First-principles data

CsKMoBr6 (space group F-43m) by DFT-PBEsol (remark: without LO-TO splitting) → top zone-centre optical mode 237 1/cm
Co3RuAg6Cu6 (space group Pm), uniaxial strain ε = +1% along [100] by DFT-PBEsol → net magnetization 0.3 μB/atom
Ti7Mo (space group P4/mmm) by SevenNet-0 (machine-learned potential) (remark: doubtful: it relaxed to a cell whose proportions differ from the given one's by over 8%) → volume 17 Å3/atom
KTlBa2Br6 (space group R3) by DFT-HSE06 → calculated electronic band gap 5.2 eV
Sc4Sb2SiP (space group P-3m1) by DFT (LDA) → electronic DOS in a window of about ±0.2 eV centered on the Fermi energy 0.366 states/eV per atom
Cu2ZnHfS4 (space group I-4) by PET-OMat-S (machine-learned potential) → B0 74 GPa
Ta6MoW4Fe (space group Imm2) by DFT-r2SCAN → enthalpy of formation -0.1 eV per atom
CoRhNi4Zn2C2 (space group I4/mmm) by DFT-r2SCAN → enthalpy of formation -0.1 eV per atom
SrCaPb (space group Pnma), strained +3.6% in shear between [010] and [001] by mBJ → CBM effective mass 0.28 m_0
ordered Hg0.5Cd0.5Se0.5Te0.5 (space group P3m1), uniaxial strain ε = +1.2% along [1-100] by DFT-PBEsol → volume 32 Å3/atom
BeZnTe2 (space group Pna2_1) by MACE-MPA-0 (machine-learned potential) → arithmetic mean of the Voigt and Reuss shear moduli 27.24 GPa, Young's modulus (Voigt–Reuss–Hill average) 69.90 GPa, VRH Poisson's ratio 0.283, polycrystalline longitudinal elastic wave velocity vl 4.162 km/s, transverse wave speed cT in a polycrystalline solid 2.290 km/s, Debye characteristic temperature from elastic data 255.4 K
Sc3Pd2Ag (space group P4/mmm) by MACE-MPA-0 (machine-learned potential) → elastic tensor component C44 36.86 GPa, VRH Poisson's ratio 0.341, polycrystalline longitudinal elastic wave velocity vl 4.345 km/s, transverse wave speed cT in a polycrystalline solid 2.135 km/s, Debye characteristic temperature from elastic data 267.9 K
TiAl2 (space group Cmmm) by vdW-DF3-opt1 (remark: doubtful: it includes the strain energy of another functional's geometry) → enthalpy of formation -0.4 eV per atom
SrAg3 (space group P6_3/mmc) by RPA@r2SCAN → relative energy vs. the R-3m polymorph -27.03 meV per atom
Sc6AsN5 (space group P31m), -0.5% biaxial strain in the (0001) plane by DD-r2SCANH → calculated min. direct gap 3.021 eV
MoReS2Te2 (space group Imm2), +1.6% biaxial strain in the (001) plane by rev-vdW-DF2 → electronic DOS in a window of about ±0.4 eV centered on the Fermi energy 0.443 states/eV per atom
SrScS2 (space group Imma), atomic ordering with P-1 symmetry by DFT-HSE06 (remark: doubtful: it includes the strain energy of another functional's geometry) → energy relative to the ordered R-3m structure 78.66 meV per atom
UBi2O6 (space group P-3m1), biaxially strained by +2% in the (0001) plane by DFT-PBEsol → volume 14 Å3/atom
MnWB (space group P4/mbm) by DFT-PBEsol → volume 10 Å3/atom
CrFe5Al4 (space group P4/mmm) by DFT (LDA) → electronic DOS in a window of about ±0.2 eV centered on the Fermi energy 1.032 states/eV per atom, spin polarization around the Fermi energy -31.53 %, maximum local spin moment 0.599 μ_B, magnetocrystalline anisotropy energy E_MCA (positive favors an easy axis) 0.004 meV per atom, uniaxial magnetocrystalline anisotropy constant Ku (positive for easy axis) 0.065 MJ/m³, orbital moment of the most magnetic element 0.018 μ_B
ordered Sn0.8Ge0.2Te (space group I4), biaxially strained by +2% in the (001) plane by DFT-PBEsol → volume 31 Å3/atom
Mg2SnGeO4 (space group Cm) by DFT-r2SCAN → volume 13 Å3/atom
Ga4AlAs5 (space group I-4), +0.5% biaxial strain in the (001) plane by DFT-PBEsol → frequency of the lowest Γ-point optical mode (negative values denote imaginary frequencies) 85.66 1/cm
Y3ZnGa2 (space group I4/mmm), I4/mmm order with 56% unlike pairs by MS-B86bl → electronic DOS in a window of about ±0.4 eV centered on the Fermi energy 0.570 states/eV per atom